Simulation summary

crystal; space group; case; functional; result; experiment
ordered HfTe₀.₅S₁.₅; R3̄m; -; r2SCAN+rVV10; "modulus of rigidity 30 GPa; Young's modulus 74 GPa"; -
HgSb2O6; P-31m; -; HSEsol; magnetization M 0.00 Bohr magnetons per atom; -
KBaScWO₆(001) surface; P4/nmm; -; r²SCAN; surface formation energy 0.89 J/m2; -
manganese; I4̄3m; -; r²SCAN; formation enthalpy 0.12 eV atom⁻¹; Mn (β, P4332): formation enthalpy 2 kJ/mol (298 K)
SrLaTiN₃; C2/c; -; HSE; "calculated minimum direct band gap 2.93 eV; calculated electronic band gap Eg with SOC included 2.89 eV"; -
TiCd₂; P3̄m1; -; GGA-PBEsol; magnetization M 0.00 Bohr magnetons per atom; -
LiSi₆N₄; Cc; -; r²SCAN; cell volume per atom 13.1 Å^3/atom; -
Ni₂Rh₂As₅; P6̄m2; -; r²SCAN; magnetization M 0.00 Bohr magnetons per atom; -
Sr3As2O6; R-3c; F on O's site; the study of a defect in HSE06 (with r2SCAN's lattice and size correction); "HSE06 depth of the F donor level below the CBM 2.35 eV; EA − E_VBM of the defect (HSE06) 2.99 eV; HSE06 energy separation between the deepest defect level and the nearest band edge 2.26 eV"; -
NaTi₉Ta₄NS₂₅(001) surface; P1; -; r²SCAN; surface formation energy 0.06 J/m2; -
Li2(NH3)2Te; P-3m1; -; G0W0@r2SCAN (with r2SCAN's spin-orbit coupling added); "calculated Eg^dir (G0W0+SOC) 2.71 eV; calculated difference between the direct and fundamental band gaps (G0W0+SOC) 0.00 eV"; -
Gd2MgHfO6; P21/m; -; r²SCAN; "maximum local moment m_max 6.85 Bohr magnetons; spontaneous magnetization 0.00 T; E(lowest non-FM order) − E(FM) -2 meV per magnetic atom"; -
MgGaF₅; P1̄; -; r²SCAN; magnetization M 0.00 Bohr magnetons per atom; -
magnesium hafnate; R3c; Cl interstitial defect; r2SCAN, against HSE06's band edges; donor CTL below the CB minimum 4.80 eV; -
Cs₂AsP₂; Fmmm; -; r2SCAN+rVV10; magnetization M 0.00 Bohr magnetons per atom; -
SrLa₈ThAl₂N₅; P4/mmm; -; r²SCAN; cell volume per atom 24.0 Å^3/atom; -